First-principles data

Compound	Space group	Case	Functional	Remark	Result
tetragonal Al2NiRu	No. 123	(110) surface, 8.4 Å slab	PBEsol	-	surface formation energy 2.20 J/m²
fcc Ru	-	(001) surface, 21.0 Å slab	PBE	-	surface formation energy 2.94 J/m²
monoclinic CoRuGeSi	No. 4	(100) surface, 9.3 Å slab	r2SCAN	-	electronic density of states near the Fermi level (within about 0.2 eV) 0.474 states/eV per atom; spin polarization near E_F -9.22 %; largest single-site spin moment (m_max) 0.912 Bohr magnetons
MnO2	-	(100) surface slab, ≈9-Å-thick layer	LDA	not the ground state	largest single-site spin moment (m_max) 2.330 Bohr magnetons
MgAl3B8	Pmmm	-	PBE	-	electronic density of states near the Fermi level (within about 0.4 eV) 0.101 states/eV per atom
rhombohedral C	No. 166	N_{C} center, (111)-oriented, in-plane biaxial strain of +0.5%, 1 of 32 sites doped	PET-OMat-S (machine-learned potential)	-	substitution energy 0.77 eV
rhombohedral PbBrI	No. 160	2D form, 2 layers thick	rSCAN	doubtful	electron affinity (EA) 3.77 eV
ZrCuSiAs	P4/nmm	(100) surface, 9.1 Å film	PBEsol	-	electronic density of states near the Fermi level (within about 0.2 eV) 0.405 states/eV per atom